Computed values

DFT-PBE gives Ta_{Zr} in Mg2Zr3O8 in P63mc, No. 186 (1 out of 6) an a of 6.339 Å, a length of lattice vector c of 9.510 Å, a mean dopant-site bond length (CN = 6) of 2.064 Å and an atomic volume change ΔΩ/Ω0 of -0.726 %. DFT-PBEsol gives ordered CdHf0.5Ti0.5O3 in R3, No. 146 a conduction-band effective mass of 0.44 m₀. HSE06@PBE predicts that SnGe2N4(0 1 0) in P21/m, No. 11 (6.4 Å thick) has a theoretical Eg of 1.7 eV. DFT (LDA) gives AuTlSe2(1 0 0) in I-4m2, No. 119 (5.5 Å thick) (remark: doubtful: it includes the strain energy of another functional's geometry) a surface energy σ of 0.3 J/m2. DFT-PBE predicts that neutral S_{Sn} (next to 3 S and 3 Se) in a sheet of Sn2PtS3Se3 (27 atoms/cell) has a distance between the outermost atomic planes of 3.212 Å, a mean radial shift ⟨Δr⟩ of the defect's first neighbours (negative if inward) of -0.087 Å and a largest displacement magnitude among host-lattice atoms of 0.180 Å. DFT (LDA) predicts that ordered Y2Se0.5S0.5Te2 in Imm2, No. 44 has a conduction-band effective mass of 0.90 m₀. DFT-PBEsol gives YMn6Sn3SiGe2 in P-6m2 (remark: doubtful: it includes the strain energy of another functional's geometry) an E_form of -0.3 eV atom⁻¹. HSE06@PBE gives Ba2OI2 in Ibam a theoretical largest gap near EF of 4.321 eV and a theoretical HOMO-LUMO gap of 4.321 eV. PBEsol+D3(BJ) gives Pb_{Ga} in a sheet of ordered Al0.5Ga0.5Te (20% Pb-doped) a VBM depth below vacuum of 4.2 eV. DFT-PBEsol gives ordered Al0.375In0.375Ga0.25P0.75As0.25 in P1, No. 1 a directionally averaged hole effective mass (harmonic mean) of 0.266 m₀ and an alloy formation enthalpy from the Cm parent compounds In3GaP3As and Al3GaP3As of 2.703 meV per atom. DFT-PBE gives Pd_{Ir} in A15 Ti3Ir (1 out of 8) a substitutional energy of 0.9 eV. r2SCAN+D4 predicts that a neutral Cu interstitial in β-K2CO3 in C2/c (36-atom cell, from the pure elements) (remark: doubtful: it includes the strain energy of another functional's geometry) has a formation enthalpy of 4.2 eV. DFT-PBE gives the (010) surface of Ag2ZnSnO4 in C2/m (8.0 Å film) (remark: doubtful: the k-points may have missed a band edge, or a crossing of bands) a VBM depth below vacuum of 5.3 eV. DFT-PBEsol gives Fe7Co5Ni2 in Cmmm, No. 65 a density of states within about 0.4 eV of the Fermi energy of 0.933 states/eV per atom, a spin polarization ratio near the Fermi energy of -67.50 % and a maximum spin magnetic moment on a single atom of 2.830 μB. DFT-PBEsol gives PbMgSe2 in R-3m, No. 166 an E_form of -0.9 eV atom⁻¹. DFT-PBE gives Ti3Ta3Ru4Cu2 in P-3m1 a lowest zone-centre optic mode frequency (negative when imaginary) of 49.61 cm^-1.